Calculated properties

| Formula | Space group | System | Theory | Result |
|---|---|---|---|---|
| L12 titanium trialuminide | Pm-3m, No. 221 | Zn<sub>Al</sub> defect, 1 out of 24 | r2SCAN | cell length a 3.951 angstrom; average nearest-neighbor distance at the 12-coordinate dopant site 2.788 angstrom; relative variation of the volume per atom -0.376 % |
| CoAl | P3m1 | Cu substituting for Co (site 2 of 4), 25% Cu | PBEsol | cell length a 2.671 angstrom; c 16.35 angstrom; average nearest-neighbor distance at the 12-coordinate dopant site 2.577 angstrom; relative variation of the volume per atom 0.966 % |
| Mg2 Se2 Te3 Zn3 | Cm, No. 8 | - | r2SCAN | cell length a 7.416 angstrom; unit cell dimension b 4.282 angstrom; c 17.69 angstrom |
| BaSn2Te3 | P-1 | - | PBEsol | cell length a 6.576 angstrom; unit cell dimension b 8.015 angstrom; c 9.155 angstrom; ρ 5.986 g/cm3; mean NN distance 3.173 angstrom; minimum interatomic distance 3.127 angstrom |
| P2 Rb2 Se6 Zn1 | P-1, No. 2 | - | PBEsol | cell length a 7.351 angstrom; unit cell dimension b 7.849 angstrom; c 12.43 angstrom |
| palladium silicide (Pd<sub>2</sub>Si) | P31m, No. 157 | Ni<sub>Si</sub> defect (site 2 of 2), 1 out of 9 | PBEsol | cell length a 6.437 angstrom; c 3.496 angstrom; relative variation of the volume per atom 0.484 % |
| Ge2 O8 Si1 Sn1 | Cmmm, No. 65 | - | PBEsol | cell length a 6.235 angstrom; unit cell dimension b 6.347 angstrom; c 5.866 angstrom |
| gahnite (zinc aluminate) | - | vanadium-on-aluminum substitution, 1 out of 8 | HSE06 | cell length a 8.125 angstrom; average nearest-neighbor distance at the 6-coordinate dopant site 2.002 angstrom; relative variation of the volume per atom 1.656 % |
| chalcopyrite magnesium silicon arsenide | - | Ir<sub>Mg</sub> defect, 1 out of 10 | r2SCAN | cell length a 5.900 angstrom; c 10.63 angstrom; average nearest-neighbor distance at the 4-coordinate dopant site 2.414 angstrom; relative variation of the volume per atom -1.122 % |
| V2SiN2S2 | P-6m2 | - | r2SCAN | cell length a 3.007 angstrom; c 10.31 angstrom; ρ 4.565 g/cm3; mean NN distance 2.073 angstrom; minimum interatomic distance 1.736 angstrom |
| As4 In7 P1 Sb2 | P1, No. 1 | - | r2SCAN | cell length a 4.388 angstrom; unit cell dimension b 9.796 angstrom; c 10.76 angstrom |
| B1 K2 Li1 O3 | C2, No. 5 | - | r2SCAN | cell length a 8.716 angstrom; unit cell dimension b 6.062 angstrom; c 7.330 angstrom |
| Br3 Cd1 In1 | Pnma, No. 62 | S<sub>Br</sub> defect (2-fold site), 1 out of 24 | HSE06 | cell length a 9.893 angstrom; unit cell dimension b 4.129 angstrom; c 15.72 angstrom; average nearest-neighbor distance at the 2-coordinate dopant site 2.544 angstrom; relative variation of the volume per atom -0.629 % |
| Fe2 Hf2 Zn1 | P4/mbm, No. 127 | - | PBEsol | cell length a 6.347 angstrom; c 3.762 angstrom |
| strontium aluminum niobate (Sr<sub>2</sub>AlNbO<sub>6</sub>) | Fm-3m, No. 225 | Ni<sub>Nb</sub> defect, 1 out of 4 | r2SCAN | cell length a 7.736 angstrom; average nearest-neighbor distance at the 6-coordinate dopant site 1.901 angstrom; relative variation of the volume per atom -1.970 % |
| C7 Ta6 V1 | R-3m, No. 166 | - | r2SCAN | cell length a 3.135 angstrom; c 53.40 angstrom |
| In3 N7 Sc4 | R3, No. 146 | Lu<sub>Sc</sub> defect (site 1 of 2), doped with 25% lutetium | HSE06 | cell length a 8.600 angstrom; c 7.964 angstrom; average nearest-neighbor distance at the 6-coordinate dopant site 2.321 angstrom; relative variation of the volume per atom 2.715 % |
| Ag2 As2 Ba1 Ca1 | P-3m1, No. 164 | Zn<sub>Ag</sub> defect, doped with 5.56% zinc | r2SCAN | cell length a 4.543 angstrom; c 8.342 angstrom; average nearest-neighbor distance at the 3-coordinate dopant site 2.502 angstrom; relative variation of the volume per atom -0.008 % |
| D022 NbAl3 | I4/mmm | Na substituting for Al (site 2 of 2), 6.67% Na | r2SCAN | cell length a 3.842 angstrom; c 8.776 angstrom; average nearest-neighbor distance at the 12-coordinate dopant site 2.884 angstrom; relative variation of the volume per atom 2.703 % |
| Al3 In1 P4 | Pc, No. 7 | - | HSE06 | cell length a 7.558 angstrom; unit cell dimension b 6.820 angstrom; c 7.567 angstrom |
| aluminum monoxycarbide (Al<sub>2</sub>CO) | R-3m, No. 166 | - | r2SCAN | cell length a 6.121 angstrom; c 29.21 angstrom |
| Al3 As3 Ga1 P1 | P3m1, No. 156 | - | r2SCAN | cell length a 3.969 angstrom; c 13.06 angstrom |
| H10 Mg1 O10 P2 | P-1, No. 2 | N<sub>P</sub> defect, 1 out of 4 | HSE06+D3 | cell length a 5.093 angstrom; unit cell dimension b 6.491 angstrom; c 6.855 angstrom; average nearest-neighbor distance at the 3-coordinate dopant site 1.372 angstrom; relative variation of the volume per atom -3.187 % |
| CaNi2Al2 | Fmmm | - | PBEsol | cell length a 5.632 angstrom; unit cell dimension b 5.641 angstrom; c 10.26 angstrom; ρ 4.309 g/cm3; mean NN distance 2.522 angstrom; average nearest-neighbor distance around Al (CN = 4) 2.429 angstrom |
| Ag3 Sr2 Zn1 | Fmmm, No. 69 | - | r2SCAN | cell length a 8.380 angstrom; unit cell dimension b 9.325 angstrom; c 16.19 angstrom |
| N4 Ta1 W3 | P-6m2, No. 187 | - | r2SCAN | cell length a 2.874 angstrom; c 11.54 angstrom |
| scheelite SrWO4 | I41/a | Lu substituting for Sr, 25% Lu | r2SCAN | cell length a 5.341 angstrom; c 11.58 angstrom; average nearest-neighbor distance at the 8-coordinate dopant site 2.372 angstrom; relative variation of the volume per atom -6.146 % |
| Hf3 O1 Zr1 | Pm-3m, No. 221 | - | r2SCAN | cell length a 4.498 angstrom; ρ 11.73 g/cm3; mean NN distance 2.435 angstrom; average nearest-neighbor distance around Hf (CN = 2) 2.249 angstrom |
| C3 Ge1 Si12 | Cm, No. 8 | Al<sub>C</sub> defect (site 1 of 3), 1 out of 6 | PBEsol | cell length a 24.30 angstrom; unit cell dimension b 3.502 angstrom; c 6.224 angstrom; average nearest-neighbor distance at the 4-coordinate dopant site 2.540 angstrom; relative variation of the volume per atom 1.134 % |
| Mn1 Nb3 Se6 | P6<sub>3</sub>22, No. 182 | I<sub>Se</sub> defect, 1 out of 24 | r2SCAN | cell length a 6.089 angstrom; c 13.28 angstrom; average nearest-neighbor distance at the 4-coordinate dopant site 2.889 angstrom; relative variation of the volume per atom 1.231 % |
| Ag3 F1 S3 Te1 | R3m, No. 160 | - | r2SCAN | cell length a 7.576 angstrom; c 11.42 angstrom; ρ 4.970 g/cm3; mean NN distance 2.359 angstrom; average nearest-neighbor distance around S (CN = 4) 2.481 angstrom |
| P2 Ti1 W1 | P-3m1, No. 164 | - | r2SCAN | cell length a 3.235 angstrom; c 6.498 angstrom; ρ 8.279 g/cm3; mean NN distance 2.473 angstrom; minimum interatomic distance 2.470 angstrom |